## GeCl3 (R-3)
DD-RSH-CAM results
calculated energy band gap: 7.07 eV

## Sr4CaSnS6 (C2/m)
PBEsol results
calculated energy band gap: 1.89 eV

## NbTaO<sub>5</sub> (Pm), +2.4% biaxial strain in the (001) plane
HSE06 results
calculated energy band gap: 2.76 eV

## BiSc<sub>2</sub>SbO<sub>6</sub> (R3)
HSE06 results
calculated energy band gap: 4.41 eV

## Mo4Te7Se (Cm)
r²SCAN+rVV10 results
calculated energy band gap: 0.81 eV

## tetragonal HgO
r2SCAN results
calculated energy band gap: 0.00 eV
measured: HgO (Pnma): band gap = 2.15 eV (300 K)

## R-Nb2O5 (C2/m), +1.5% biaxial strain in the (100) plane
AM05 results
calculated energy band gap: 2.28 eV
measured: unstrained Nb2O5 (phase not stated): band gap = 3.4 eV (approximate)

## TiMoCSi (R3m)
revTPSS results
calculated energy band gap: 0.00 eV